Relaxed structures from a DFT study of O at the Σ9 (221)[1-10] symmetric tilt grain boundary in fcc Ir

They can include metastable forms and reference structures, such as a clean host or a free molecule. Learned potentials proposed many of the starting structures, and made any amorphous part.

A bicrystal and its third vector (Ir151O), relaxed in r2SCAN:
152
Lattice="5.4376 8.1564 0.0035 -5.4376 8.1564 0.0036 -0.0001 0.0108 24.9502" pbc="T T T"
Ir -3.397 6.172 0.545
Ir -0.681 6.172 0.545
Ir 2.039 6.174 0.545
Ir -0.68 14.33 0.545
Ir -4.757 8.353 1.172
Ir -2.039 8.355 1.177
Ir 0.679 8.353 1.168
Ir 3.399 8.353 1.165
Ir -0.68 2.532 1.716
Ir -3.398 10.69 1.723
Ir -0.68 10.69 1.719
Ir 2.04 10.688 1.72
Ir -2.039 4.751 2.398
Ir 0.68 4.755 2.404
Ir -2.039 12.907 2.399
Ir 0.68 12.912 2.404
Ir -3.397 7.018 3.057
Ir -0.681 7.018 3.057
Ir 2.039 7.017 3.055
Ir -0.679 15.173 3.055
Ir 0.68 1.139 3.671
Ir -2.039 9.295 3.696
Ir 0.679 9.295 3.671
Ir 3.399 9.292 3.673
Ir -0.678 3.392 4.303
Ir 2.039 3.394 4.304
Ir 2.037 11.549 4.306
Ir -0.68 11.551 4.304
Ir -2.039 5.658 4.97
Ir 0.679 5.661 4.971
Ir 3.399 5.658 4.971
Ir 0.68 13.817 4.971
Ir -3.407 7.943 5.609
Ir -0.671 7.943 5.609
Ir 2.039 7.95 5.597
Ir 4.758 7.95 5.594
Ir 0.681 2.037 6.239
Ir -2.039 10.196 6.238
Ir 0.678 10.193 6.239
Ir 3.399 10.193 6.24
Ir -0.679 4.281 6.869
Ir 2.045 4.28 6.881
Ir -0.686 12.436 6.881
Ir 2.038 12.438 6.872
Ir -2.039 6.582 7.495
Ir 0.68 6.57 7.501
Ir 3.399 6.559 7.497
Ir 0.679 14.726 7.501
Ir -3.393 8.85 8.181
Ir -0.685 8.85 8.177
Ir 2.036 8.834 8.171
Ir 4.761 8.834 8.171
Ir 0.698 2.941 8.805
Ir 0.662 11.098 8.805
Ir 3.399 11.088 8.799
Ir -2.039 11.11 8.85
Ir -3.393 5.222 9.402
Ir -0.685 5.222 9.402
Ir 2.042 5.204 9.42
Ir -0.683 13.361 9.42
Ir 3.399 7.458 10.036
Ir -4.761 7.474 10.084
Ir -2.039 7.484 10.056
Ir 0.683 7.474 10.087
Ir -0.674 1.529 10.757
Ir -3.397 9.732 10.767
Ir -0.681 9.732 10.763
Ir 2.033 9.686 10.76
Ir -2.039 3.896 11.3
Ir 0.634 3.859 11.265
Ir 0.725 12.015 11.265
Ir 2.01 6.03 11.907
Ir -3.402 6.071 11.917
Ir -0.676 6.071 11.917
Ir -0.651 14.187 11.907
O -2.039 12.814 12.424
Ir 0.688 2.013 13.014
Ir -2.04 10.183 12.964
Ir 0.67 10.17 13.014
Ir 3.398 10.163 13.016
Ir -3.395 7.988 13.62
Ir -0.685 7.988 13.62
Ir 2.032 7.99 13.613
Ir 4.764 7.99 13.609
Ir -2.04 5.649 14.185
Ir 3.398 5.62 14.222
Ir 0.647 5.664 14.219
Ir 0.711 13.82 14.219
Ir -0.683 3.425 14.87
Ir 2.025 3.409 14.897
Ir -0.667 11.565 14.897
Ir 2.041 11.581 14.873
Ir 0.68 1.163 15.523
Ir -2.04 9.312 15.524
Ir 0.678 9.319 15.523
Ir 3.398 9.304 15.51
Ir -3.401 7.041 16.149
Ir -0.678 7.041 16.149
Ir 2.042 7.028 16.134
Ir -0.684 15.184 16.134
Ir -2.04 4.78 16.778
Ir 0.675 4.777 16.781
Ir -2.04 12.927 16.797
Ir 0.683 12.933 16.781
Ir -0.684 2.507 17.439
Ir 2.042 10.663 17.442
Ir -3.401 10.665 17.458
Ir -0.678 10.665 17.454
Ir -4.757 8.385 18.081
Ir -2.04 8.382 18.066
Ir 0.677 8.385 18.077
Ir 3.398 8.379 18.066
Ir -3.399 6.138 18.707
Ir -0.68 6.138 18.707
Ir 2.037 6.14 18.708
Ir -0.68 14.297 18.708
Ir -2.04 3.893 19.342
Ir 0.676 3.893 19.348
Ir 0.682 12.05 19.348
Ir -2.04 12.052 19.347
Ir -0.682 1.606 19.97
Ir -3.4 9.763 19.983
Ir -0.68 9.763 19.979
Ir 2.04 9.762 19.974
Ir -4.759 7.495 20.639
Ir -2.04 7.497 20.639
Ir 0.679 7.495 20.643
Ir 3.398 7.494 20.635
Ir -3.399 5.239 21.271
Ir -0.681 5.239 21.271
Ir 2.037 5.238 21.273
Ir -0.679 13.394 21.273
Ir 0.68 2.961 21.895
Ir -2.04 11.114 21.893
Ir 0.679 11.118 21.895
Ir 3.398 11.119 21.892
Ir -0.68 8.852 22.547
Ir 2.039 8.855 22.544
Ir 4.757 8.855 22.544
Ir -3.4 8.852 22.551
Ir -2.04 6.632 23.227
Ir 0.679 6.632 23.228
Ir 3.398 6.631 23.223
Ir 0.679 14.788 23.228
Ir -0.681 4.298 23.778
Ir 2.04 4.298 23.78
Ir -0.681 12.455 23.78
Ir 2.039 12.455 23.782
Ir 0.68 2.115 24.405
Ir -2.04 10.27 24.406
Ir 0.679 10.271 24.405
Ir 3.398 10.273 24.402

A bicrystal and its third vector (Ir75O), relaxed in r2SCAN:
76
Lattice="5.4376 0 0 2.7188 8.1564 0.0105 0.0002 0.0321 24.9409" pbc="T T T"
Ir 4.758 6.176 0.548
Ir 7.479 6.176 0.548
Ir 0.681 0.2 1.178
Ir 3.4 0.197 1.174
Ir 2.036 2.529 1.728
Ir 4.764 2.529 1.728
Ir 3.4 4.754 2.402
Ir 6.118 4.755 2.402
Ir 4.759 7.016 3.061
Ir 7.477 7.016 3.061
Ir 0.681 1.139 3.699
Ir 3.4 1.134 3.676
Ir 2.046 3.392 4.303
Ir 4.753 3.392 4.303
Ir 3.399 5.656 4.973
Ir 6.118 5.652 4.977
Ir 4.754 7.937 5.611
Ir 7.482 7.937 5.611
Ir 0.681 2.03 6.243
Ir 3.399 2.035 6.237
Ir 2.037 4.276 6.881
Ir 4.762 4.277 6.881
Ir 3.4 6.573 7.505
Ir 6.118 6.551 7.495
Ir 2.041 0.684 8.179
Ir 4.758 0.684 8.179
Ir 3.4 2.936 8.814
Ir 6.119 2.94 8.844
Ir 2.021 5.195 9.419
Ir 4.779 5.195 9.419
Ir 6.119 7.459 10.034
Ir 3.4 7.46 10.083
Ir 2.038 1.561 10.763
Ir 4.762 1.561 10.763
Ir 3.4 3.875 11.225
Ir 2.075 6.054 11.9
Ir 4.726 6.054 11.9
O 6.119 4.696 12.427
Ir 3.401 2.073 12.991
Ir 6.12 2.075 12.96
Ir 4.748 8.041 13.585
Ir 7.491 8.041 13.585
Ir 3.401 5.699 14.229
Ir 6.12 5.69 14.221
Ir 2.052 3.451 14.892
Ir 4.75 3.451 14.892
Ir 0.682 1.197 15.512
Ir 3.401 1.193 15.49
Ir 4.763 7.072 16.136
Ir 7.478 7.072 16.136
Ir 3.401 4.809 16.779
Ir 6.12 4.817 16.792
Ir 2.043 2.544 17.443
Ir 4.76 2.544 17.443
Ir 0.683 0.276 18.065
Ir 3.402 0.266 18.059
Ir 4.759 6.184 18.703
Ir 7.482 6.184 18.703
Ir 3.401 3.934 19.343
Ir 6.12 3.938 19.339
Ir 2.042 1.652 19.97
Ir 4.76 1.652 19.97
Ir 3.401 7.543 20.638
Ir 6.12 7.543 20.638
Ir 2.043 5.286 21.262
Ir 4.76 5.286 21.263
Ir 3.401 3.006 21.887
Ir 6.12 3.009 21.889
Ir 2.041 0.747 22.541
Ir 4.762 0.747 22.541
Ir 3.401 6.676 23.217
Ir 6.12 6.68 23.221
Ir 2.042 4.346 23.773
Ir 4.76 4.346 23.773
Ir 3.401 2.165 24.401
Ir 6.12 2.165 24.403
